First-principles data

PBEsol on r²SCAN geometries predicts that the recoil ejection of Cl from the surface of amorphous HfO2 with 6.7 OH per nm², then modified (OH replaced by Cl: 0.8 per nm²) (kick along the outward normal to the Cl atom, which has 1 Cl-Hf bond to the surface and is outermost, 1.19 nm² cell at 0 K) (remark: not checked against measurements; a learned potential made the glass) has an energy cost of removing a neutral chlorine atom with all atomic positions fixed of 5.89 eV.
HSE06 on r²SCAN geometries gives lead impurity on a silicon site at a pure-edge Lomer dislocation in cubic elemental silicon [Fd-3m] (Burgers vector 1/2⟨110⟩, line along ⟨110⟩, glide plane (001), core structure: 5/7 ring, one defect per 15.4 Å of line) (remark: the same calculation in r2SCAN missed its lab check; the crystal between the cell's cores is strongly sheared) a dislocation binding energy of the defect with charge 0, positive if attractive of 1.23 eV.
r²SCAN predicts that manganese-doped HfO2 in the polar Pca2_1 phase, Mn on 6.25% of cation sites with compensating V_O on 3.12% of O sites (stress-free, one quasi-random Hf30Mn2O62 cell) (remark: not checked against measurements) has a Hill-averaged bulk modulus of 206 GPa and a VRH shear modulus of 103 GPa.
PBE0-D3(BJ) gives gaseous WF5(OH) a distance from the central W to the ligand F atom of 1.842 Å, a distance from the central W to the ligand O atom of 1.835 Å, an IAO charge on the central W of 2.41 e and a QTAIM charge on the central W of 3.52 e.
harmonic transition-state theory on RPBE//rev-vdW-DF2 gives CNH* → NH* + C* on Al-terminated RuAl(100) a log10 of the forward rate coefficient in s⁻¹ at 200 °C of 0.5, a log10 of the forward rate coefficient in s⁻¹ at 300 °C of 2.7, a log10 of the forward rate coefficient in s⁻¹ at 400 °C of 4.3 and a log10 of the reverse reaction rate per site in s⁻¹ at unit coverages and 300 °C of 4.2.
ωB97M-V//ωB97X-D3(BJ) gives the gas-phase dissociative ionization e⁻ + Ru(acac)3 → Ru(acac)2⁺ + acac + 2 e⁻ (acac: acetylacetonato) (remark: not checked against measurements) a thermochemical threshold at 0 K of 9.74 eV.
ωB97M-V/SMD//B3LYP-D4 predicts that the aqueous cleavage of the Si-Si bond of Si(OSiH3)3-SiH3 (a cluster model of silicon under its native oxide) by F⁻ (3 further explicit waters, etchant at 1 mol/L, associative path) (remark: this method missed its lab check; in ωB97M-V/SMD it lies below a neighboring minimum, so is no barrier from that side) has a relative Gibbs energy of TS1 (Si-F formation, 25 °C, separated reactants taken as zero) of 38.4 kJ mol⁻¹.
LAK on r²SCAN geometries predicts that an O atom (bonded to 1 In, 1 Ga and 1 Zn; 2.64 Å from the defect) at interstitial H (charge -1; as a hydroxyl; nearest metals Zn at 2.4 Å, Zn at 2.4 Å, Zn at 2.6 Å, In at 2.9 Å and In at 3.0 Å) in amorphous indium gallium zinc oxide with an atomic ratio of In:Ga:Zn = 2:1:2 (remark: such values missed their lab check; a learned potential made the glass; it may ionize in a larger cell; metals trap two of the electrons, and in HSE06 such forms are almost never as stable as charge +1; includes a lasting rearrangement of the glass) has a ¹⁷O quadrupolar coupling constant C_Q of 4.46 MHz.
rev-vdW-DF2 predicts that the reaction Al(hfac)Cl2* → Al(hfac)Cl* + Cl* on Al-terminated θ-CuAl2(001) (hfac: hexafluoroacetylacetonate) (remark: this method puts whole depositions too far uphill) has a ΔE of reaction with adsorbates at infinite separation of -0.17 eV.
r²SCAN+rVV10 gives orthorhombic antipolar HfO2 (space group No. 61, Pbca) containing magnesium on 3.12% of its cation sites and charge-balancing oxygen vacancies on 1.56% of its O sites (clamped to the polar phase's (001) plane at -1% biaxial strain, in its own lowest orientation, one quasi-random Hf31MgO63 cell) (remark: not checked against measurements) a shortest cell edge in the pseudocubic setting of 4.965 Å, an intermediate pseudo-cubic cell parameter of 5.082 Å and a length of the longest pseudocubic cell edge of 5.171 Å.
r²SCAN predicts that cubic elemental tantalum [Im-3m] (in shear on (110) along [1-11], other stresses relaxed) has a length of the most stretched Ta–Ta bond at 0% shear strain of 3.303 Å, a length of the most stretched Ta–Ta bond at 1.4% shear strain of 3.324 Å, a length of the most stretched Ta–Ta bond at 3.5% shear strain of 3.357 Å, a length of the most stretched Ta–Ta bond at 7% shear strain of 3.412 Å, a length of the most stretched Ta–Ta bond at 10.5% shear strain of 3.465 Å and a length of the most stretched Ta–Ta bond at 11.4% shear strain of 3.475 Å.
r²SCAN+rVV10 gives a shorted capacitor of polar (Pca21) Hf0.5Zr0.5O2 (001) between Co-ended CoSi2(001) electrodes (8 cation planes thick, ordered alloy, fluorite-type CoSi2 strained to fit the film, abrupt single-domain model, polarization counted from cubic fluorite, polarized from bottom to top, with one O moved from the film's outermost layer into the electrode at the bottom interface, one per 53 Å², neutral cell, planes counted from the interface that the polarization points away from) (remark: not checked against measurements; the electrode is strained by up to 5.1%) a layer-projected DOS at the Fermi energy, cation layer 7 of 0.0082 per eV per cation and a layer-projected DOS at the Fermi energy, cation layer 8 of 0.14 per eV per cation.
RPBE//rev-vdW-DF2 predicts that SiH3SiHSiH3 adsorbed on the Si-precovered (2.6 nm⁻²), Ni/Si-terminated (111) surface of NiSi (1.16 nm² cell) (remark: the same calculation in rev-vdW-DF2 missed its lab check on clean surfaces) has a formation energy referenced to gas-phase SiH4 and H2 of -0.01 eV and an adsorption energy relative to that on the clean surface (positive = destabilized) of 0.30 eV.
r²SCAN gives a niobium substitutional on aluminum in cubic scandium trialuminide [Pm-3m] (rich limits set by the pure elements or spontaneous vacancies, ignoring other compounds) (remark: not checked against measurements) a defect formation energy of dissolved Nb, Al-rich chemical potentials, bulk Nb reference of 0.98 eV and a defect formation energy of dissolved Nb, Sc-rich chemical potentials, bulk Nb reference of 0.32 eV.
DD-r²SCAN gives a zinc substitutional on aluminum in aluminium nitride (net spin 2 μB at charge +1 and 1 μB at charge 0) (remark: such barriers missed their lab check, and real ones can be far lower) a ΔE_b for hole capture, q = 0 (classical, from potential energy curves along the configuration coordinate) of 0.00 eV and an E_b (Marcus), hole capture, q = 0 of 0.00 eV.
r²SCAN+rVV10 predicts that the reaction Ge-O + HF → Ge-F + H-O of one molecule with one Ge-O bond in GeO2 in the amorphous state (at one 1.73 Å bond picked for a low transition state, with the attacked Ge bonded to 4 O, and the leaving O to 2 Ge at an angle of 130° to the bond) (remark: a learned potential made the glass; other bonds change too; rough, as the saddle's unstable mode wasn't resolved; the attacked bond doesn't fully break) has a ΔZPE‡ relative to the separated gas molecule and glass host of 0.02 eV.